DFT results

At the r²SCAN on HSE06 geometries level, As on N's site next to Mn on Ga's site in wurtzite GaN (P63mc) (charge +2, spin 1, about C3v symmetry, nucleus: Ga with 4 N at 1.93 to 2.03 Å, 3.26 Å from the atom with the most spin, mean of 6 alike) (remark: the isotropic part lacks core polarization; in a test radical the isotropic part was over 25% off the all-electron value) shows an isotropic hyperfine parameter a(⁶⁹Ga) of 26.5 MHz and a ⁶⁹Ga anisotropic hyperfine parameter b (A∥ = a + 2b) of 1.15 MHz.